Calculations on O at the asymmetric 22° grain boundary (10 -9 -1 7)/(5 -11 6 7) in hcp Ru (lowest arrangement found, 1.69 solute atoms per nm²) with LAK + Landauer transport (remark: the same calculation in r2SCAN missed its lab check on pure metals' clean boundaries; the solute changed the boundary's structure) yield an impurity-induced excess boundary resistance (resistance × area) of 0.066 fΩ m², an area-specific resistance of 0.730 fΩ m², an electron reflection coefficient R (mean), (10 -9 -1 7) side incidence of 53.2 %, an electron reflection coefficient R (mean), (5 -11 6 7) side incidence of 54.3 % and a Landauer conductance per unit area of 0.7361 ×10¹⁵ S/m².

With r2SCAN + Landauer transport, we obtain for Mg at the Σ5 (310)[001] symmetric tilt grain boundary in bcc Mo (substituting for Mo, 6.37 solute atoms per nm²) (remark: this method missed its lab check on pure metals' clean boundaries; the solute changed the boundary's structure; may not be converged) an impurity-induced excess boundary resistance (resistance × area) of 0.869 fΩ m², an area-specific resistance of 1.54 fΩ m², a mean probability of electron backscattering at the interface of 65.3 % and a Landauer conductance per unit area of 0.4253 ×10¹⁵ S/m².

Calculations on the Mo-doped Σ9 (221)[1-10] symmetric tilt grain boundary in fcc Cu (substituted for Cu, areal solute concentration 1.3 atoms/nm²) with PBEsol + Landauer transport (remark: the same calculation in r2SCAN missed its lab check on pure metals' clean boundaries; what a magnetic solute adds depends strongly on the functional; the functionals differ on the solute's moment; may not be converged; its magnetic state is unsure) yield an impurity-induced excess boundary resistance (resistance × area) of 0.313 fΩ m², an area-specific resistance of 0.559 fΩ m², a mean probability of electron backscattering at the interface of 38.9 % and a Landauer conductance per unit area of 0.6961 ×10¹⁵ S/m².